First-principles data

Ru(EtCp)2 adsorbed on Ru(0001) precovered with 7.5 NH per nm², simulation cell of 1.59 nm² in the surface plane by optB88-vdW//rev-vdW-DF2 (remark: the same calculation in rev-vdW-DF2 missed its lab check on clean surfaces; it binds differently on the clean surface) → adsorption energy penalty vs. the clean surface (positive = weaker binding) 0.12 eV
Mo(PhEt)2 adsorbed on Mo(110) precovered with 9.1 NH per nm², 1.75 nm² cell, PhEt: ethylbenzene by rev-vdW-DF2 (remark: this method missed its lab check on clean surfaces; the program warned about an electronic state; it binds differently on the clean surface) → adsorption energy penalty vs. the clean surface (positive = weaker binding) 1.34 eV
Rh(acac)2 on Rh(111) with 15.9 preadsorbed Si atoms per nm², 1.57 nm² cell, acac: acetylacetonate by optB88-vdW//rev-vdW-DF2 (remark: the same calculation in rev-vdW-DF2 missed its lab check on clean surfaces; it binds differently on the clean surface) → adsorption energy penalty vs. the clean surface (positive = weaker binding) -0.65 eV